First-principles data

HSE06 predicts that oxygen substituting for arsenic in ZB GaAs (μ$_{i}$ = μ$_{i}$(pure element) for every species) (remark: not checked against measurements) has a formation energy with Fermi level in mid gap of -0.19 eV, a most stable charge with Fermi level in mid gap of 1 e, a formation energy with Fermi level at valence band top (charge +1) of -0.87 eV and a formation energy with Fermi level at valence band top (charge -1) of 1.06 eV. HSE06 predicts that carbon substituting for hafnium in ordered Hf$_{0.5}$Zr$_{0.5}$O$_{2}$ [P2$_{1}$, monoclinic] (ordered compound, μ$_{i}$ set to the pure elements) (remark: a hybrid suits this metal reservoir poorly; not checked against measurements) has a formation energy with Fermi level in mid gap of 8.92 eV, a most stable charge with Fermi level in mid gap of 0.00 e, a formation energy with Fermi level at valence band top (charge +4) of 5.57 eV, a formation energy with Fermi level at valence band top (charge +3) of 6.25 eV, a formation energy with Fermi level at valence band top (charge +2) of 7.00 eV and a formation energy with Fermi level at valence band top (charge 0) of 8.92 eV. r²SCAN+rVV10 with HSE06 band edges predicts that magnesium at an interstitial site in zinc-blende InSb [F$\bar{4}$3m, cubic] (μ$_{i}$ = μ$_{i}$(pure element) for every species) (remark: an unsure finite-size correction; a lower state may be missing; not checked against measurements) has a formation energy with Fermi level in mid gap of -0.01 eV and a most stable charge with Fermi level in mid gap of 2 e. rev-vdW-DF2 with HSE06 band edges gives interstitial H in α-TeO2 [P41212] (with the pure elements as reservoirs) (remark: not checked against measurements) a formation energy with Fermi level in mid gap of -0.27 eV and a most stable charge with Fermi level in mid gap of 1 e. r²SCAN with HSE06 band edges predicts that magnesium substituting for germanium in zinc-blende Ge$_{0.5}$Si$_{0.5}$ [F$\bar{4}$3m, cubic] (μ$_{i}$ = μ$_{i}$(pure element) for every species) (remark: not checked against measurements) has a formation energy with Fermi level in mid gap of 2.42 eV and a most stable charge with Fermi level in mid gap of -1 e. HSE06 gives oxygen at an interstitial site in wurtzite CdSe [P6$_{3}$mc, hexagonal] (μ$_{i}$ = μ$_{i}$(pure element) for every species) (remark: a lower state may be missing; not checked against measurements) a formation energy with Fermi level in mid gap of 0.44 eV, a most stable charge with Fermi level in mid gap of 0.00 e, a formation energy with Fermi level at valence band top (charge +1) of 0.18 eV and a formation energy with Fermi level at valence band top (charge 0) of 0.44 eV. r²SCAN with HSE06 band edges predicts that Mo on In's site in wurtzite InN [P63mc] (with the pure elements as reservoirs) (remark: an unsure finite-size correction; not checked against measurements) has a formation energy with Fermi level in mid gap of -3.06 eV and a most stable charge with Fermi level in mid gap of 3 e. r²SCAN+rVV10 with HSE06 band edges predicts that arsenic at an interstitial site in hexagonal BN (μ$_{i}$ = μ$_{i}$(pure element) for every species) (remark: a lower state may be missing; not checked against measurements) has a formation energy with Fermi level in mid gap of 5.80 eV and a most stable charge with Fermi level in mid gap of 0.00 e.